DFT results

Task: estimate the transition-state theory on optB88-vdW//r2SCAN+rVV10 result for dichlorobis(cyclopentadienyl)hafnium adsorbed on a full inhibitor layer of bis(dimethylamino)dimethylsilane (bound by SiMe2(NMe2)2 → SiC4H12N* + C2H6N*; 1.3 per nm²) on clean (110) surface of tungsten (surface cell area 1.48 nm²) (remark: not checked against measurements; the inhibitors move aside, over an unknown barrier; with estimated vibrations).
Answer: log10 of the rate coefficient for molecular desorption in s⁻¹ at 150 °C 12.6

Task: estimate the DFT-r2SCAN result for an O atom (bonded to 3 In and 1 Ga; to 2 In and 1 Ga without the defect; 3.78 Å from the defect) at interstitial H (charge -1; as a hydroxyl; nearest metals In at 2.6 Å, In at 2.6 Å, In at 2.7 Å, Ga at 2.8 Å and In at 2.8 Å) in amorphous In-Ga-Zn oxide (In:Ga:Zn = 2:2:1) (remark: not checked against measurements; a learned potential made the glass; it may ionize in a larger cell; metals trap two of the electrons, and in HSE06 such forms are almost never as stable as charge +1; without the cell's charged background, about 0.2 eV higher per unit of positive charge; with the core hole its sign may differ).
Answer: O 1s BE shift (initial state only) vs. mean O BE of the defect-free film 0.21 eV and initial-state ΔBE(O 1s) vs. the same atom without the defect -0.02 eV

Task: estimate the RPBE//rev-vdW-DF2 result for the reaction Mo(PhEt)2* + O* → Mo(cyclo[C(CHCH3)CHCHCHCHCH])(PhEt)* + OH* on Mo(110) (PhEt: ethylbenzene) (remark: this method puts whole depositions too far uphill).
Answer: energy of reaction with all species adsorbed separately -1.07 eV

Q: What does LAK on r2SCAN geometries give for a Zn atom (bonded to 4 O; 3.39 Å from the defect) at an O vacancy holding one H (charge +1; as H on metal; the missing O was bonded to 1 In, 1 Ga and 2 Zn; nearest metals Zn at 2.0 Å, Zn at 2.0 Å, In at 2.2 Å, Ga at 2.5 Å and Zn at 3.4 Å) in non-crystalline In–Ga–Zn oxide with [In]:[Ga]:[Zn] = 1:1:2 (remark: such values missed their lab check; a learned potential made the glass)?
A: The ⁶⁷Zn NMR quadrupolar coupling parameter C_Q is -24.5 MHz.

Task: estimate the r2SCAN+rVV10 result for one In atom on free-standing pristine monolayer 1T-ZrS2 (where it lands, in a periodic sheet of 48 atoms) (remark: the spin state depends on the k-mesh).
Answer: HOMO energy relative to the vacuum level on the atom's side -4.92 eV and lowest unoccupied molecular orbital (LUMO) energy with respect to the vacuum on the atom's side of the sheet -4.84 eV

Q: What does ωB97M-V//ωB97X-D3(BJ) give for the gas-phase reaction SiFI₂⁻ → SiFI + I⁻ (remark: not checked against measurements)?
A: The energy of dissociation at 0 K is 1.50 eV.

Q: What does r2SCAN + T-matrix and Boltzmann transport give for an interstitial Si atom (Siᵢ) in cubic diamond (C) (charge q = 0, 2S = 2, n_def = 1×10²⁰ cm⁻³, T = 300 K, BTE-RTA) (remark: this method missed its lab check; leaves out scattering by the defect's spin or reorientation)?
A: The frequency below which phonons contribute 50% of κL is 4.7 THz and the phonon MFP at 50% thermal conductivity accumulation is 1900 nm.

Task: estimate the DFT-r2SCAN result for t-Hf₀.₅Zr₀.₅O₂ (space group P42/nmc) with 6.25% Y on cation sites, 1.56% compensating V_O and 3.12% uncompensated V_O, each per O site (fully relaxed Hf₁₅Zr₁₅Y₂O₆₁ supercell, one special quasi-random structure) (remark: not checked against measurements).
Answer: computed Eg (counting any defect levels) 1.25 eV

Task: estimate the LAK ΔSCF on r2SCAN geometries result for an In atom (with a share of the trapped electrons; neighbours O at 2.07, 2.17 and 2.43 Å; nearest metal Zn at 2.87 Å; 2.94 Å from the defect) at an O vacancy holding one H (charge -1; as H on metal; the missing O was bonded to 1 In, 1 Ga and 2 Zn; nearest metals Ga at 1.9 Å, Zn at 2.4 Å, Zn at 2.5 Å, In at 2.9 Å and Ga at 3.4 Å) in amorphous InGaZnO₄ generated with a cooling rate of 270 K/ps (remark: not checked against measurements; a learned potential made the glass; it may ionize in a larger cell; metals trap two of the electrons, and in HSE06 such forms are almost never as stable as charge +1; without the cell's charged background, about 0.2 eV higher per unit of positive charge).
Answer: indium 3d core-level binding energy minus its mean value in the film without defects -0.66 eV

Q: What does PW6B95-D3(BJ)//ωB97X-D3(BJ) give for gaseous Co(CH3O)(CO)2 (remark: the singlet is spin-contaminated, so the true gap may be twice this)?
A: The relative energy of the singlet (triplet taken as zero) is 31.1 kJ mol⁻¹.

Q: What does transition-state theory on ωB97M-V//r2SCAN+rVV10 give for the reaction O-H* + HfCl4 → O-HfCl3* + HCl at a full inhibitor layer of trimethoxy(propyl)silane (bound by Si(nPr)(OMe)3 + H* → SiC5H13O2* + CH4O; 2.0 per nm²), less one molecule per cell, on OH-terminated amorphous TiO₂ (4.1 OH nm⁻²) (10 Pa gas pressure, 1.46 nm² cell) (remark: not checked against measurements; an unconfirmed saddle; one patch of a glass that a learned potential made; with estimated vibrations)?
A: The log10 of the site-normalised net rate (s⁻¹) at 150 °C, parallel reactions not considered is 2.3, the log10 of the site-normalised net rate (s⁻¹) at 250 °C, parallel reactions not considered is 4.0 and the log10 of the site-normalised net rate (s⁻¹) at 350 °C, parallel reactions not considered is 4.1.

Task: estimate the LC-ωPBE-D3(BJ)/SMD//B3LYP-D4 result for Sn–O bond cleavage in Sn(CH₃)(OH)₂-OSn(OH)₂CH₃ (tin-oxo photoresist cluster model) by HBr in aqueous solution (route starting with metal binding of the new group, in 1 M pre-associated etchant with 3 extra explicit solvent waters) (remark: this method missed its lab check; the change with temperature is unreliable; rough, as its top isn't a saddle; the metal has fewer neighbors than in many solids, so may react far more easily than its film; the metal may hold too few waters; ωB97M-V's barriers on metals are below measured ones; forms with a further bridge, which can be much lower, were left out).
Answer: log10(k_Eyring/s⁻¹) per bond at 80 °C with 1 mol/L pre-associated etchant 6.2

Q: What does optB88-vdW//rev-vdW-DF2 give for ligand dissociation AlH₂(N(CH₃)₂)* → AlH₂* + N(CH₃)₂* on the Al/Rh-terminated (110) facet of RhAl (remark: the same calculation in rev-vdW-DF2 missed its lab check)?
A: The transition-state energy relative to the adsorbed reactant is 0.81 eV and the apparent activation energy relative to the gas-phase reactant is -2.21 eV.

Task: estimate the ωB97M-V/SMD//B3LYP-D4 result for the second transition state in the aqueous oxidation of the Si-Si bond of SiF3-Si(SiH3)3 (a cluster model of silicon) by H2O2 (3 further explicit waters, etchant at 1 mol/L, multistep oxidation; at this point: Si-O forms, Si-Si breaks, O-O breaks and H transfer).
Answer: bond order (Wiberg) of the Si–Si linkage to the departing fragment 0.64, net atomic charge of the silicon centre from intrinsic atomic orbitals 1.78 e and leaving-silicon IAO charge -0.23 e

Q: What does r2SCAN ΔSCF on r2SCAN+rVV10 geometries give for an O atom (in Cl2H2MoO2; bonded to H and Mo; one of 2 alike) of the adsorbed product of the step O-MoCl3(OH)* + H2O → O-MoCl2(OH)2* + HCl (earlier: MoCl5 binds at O-H and loses Cl as HCl, then H2O replaces the grafted group's Cl with OH, releasing HCl) on α-cristobalite SiO₂(101) surface with 4.9 single silanol groups per nm² (coverage = 0.61/nm2) (remark: not checked against measurements; the product may have lower forms)?
A: The shift in O 1s core ionisation energy relative to oxygen attached to 2 H in H₂O gas is -2.18 eV, the initial-state component of the O 1s binding energy shift with respect to O coordinated by 2 H atoms in gaseous H₂O is 1.21 eV and the O 1s final-state shift (screening part only) vs. O bonded to 2 H in H₂O(g) is -3.39 eV.

Q: What does transition-state theory on optB88-vdW//r2SCAN+rVV10 give for the reaction [C4H12NSi]* + Mo(PhEt)2 → [C4H12NSi]Mo(PhEt)* + PhEt (Mo(PhEt)2 = bis(ethylbenzene)molybdenum) at a full inhibitor layer of bis(dimethylamino)dimethylsilane (bound by SiMe2(NMe2)2 + H* → SiC4H12N* + C2H7N; 1.8 per nm²) on OH-terminated amorphous Al₂O₃ (7.2 OH nm⁻²) (10 Pa gas pressure, 1.11 nm² cell) (remark: not checked against measurements; crowded by its periodic images; from a constrained structure, not a true saddle; one patch of a glass that a learned potential made; the slab has a lower form; with estimated vibrations)?
A: The log10 of the site-normalised net rate (s⁻¹) at 150 °C, parallel reactions not considered is -20.2, the log10 of the site-normalised net rate (s⁻¹) at 250 °C, parallel reactions not considered is -16.1 and the log10 of the site-normalised net rate (s⁻¹) at 350 °C, parallel reactions not considered is -13.3.